Computed values

crystal; space group; case; theory; result
tetragonal Ga2Al3N4P; I-4m2; silicon incorporated on the nitrogen sublattice (next to 4 Al), substituted fraction x = 1/20; SevenNet-l3i5 (machine-learned potential); substitution energy 6.88 eV
rhombohedral dicalcium nitride; R-3m; carbon incorporated on the nitrogen sublattice, substituted fraction x = 1/16; SCAN+rVV10; density of states within about 0.4 eV of the Fermi level 0.305 states/eV per atom